Computed values

rev-vdW-DF2 predicts that the Si-terminated HfSi(210) slab with SiCl2N(CH3)2 adsorbed (bulk axes b < c < a) (remark: some starts fell apart, so it may be short-lived) has a shortest N–Hf bond length between adsorbate and surface of 2.39 angstrom, a shortest Si–Hf bond length between adsorbate and surface of 2.63 angstrom, a shortest Cl–Hf bond length between adsorbate and surface of 2.66 angstrom, a carbon–nitrogen bond length in the adsorbate of 1.49 angstrom, a nitrogen–silicon bond length in the adsorbate of 1.88 angstrom and a maximum Si–Cl bond distance in the adsorbate of 2.40 angstrom.